compound; system; functional; remark; log10(r_net / s⁻¹) per site at 150 °C, competing reactions neglected; log10(r_net / s⁻¹) per site at 250 °C, competing reactions neglected; log10(r_net / s⁻¹) per site at 350 °C, competing reactions neglected
a-SiO2 with a surface OH coverage of 4.1 per nm²; "reaction O-H* + HfCp(NMe2)3 → O-Hf(C5H5)(NMe2)2* + HNMe2 (HfCp(NMe2)3 = (cyclopentadienyl)tris(dimethylamido)hafnium) at a full inhibitor layer of 1,3-dimethylimidazol-2-ylidene (bound by IMe + H* → C5H9N2*; 0.7 per nm²), A = 1.45 nm², P = 10 Pa"; transition-state theory on ωB97M-V//r2SCAN+rVV10; "not checked against measurements; an unconfirmed saddle; one patch of a glass that a learned potential made; the separated products may be too high; the slab has a lower form; with estimated vibrations"; 4.1; 4.1; 4.0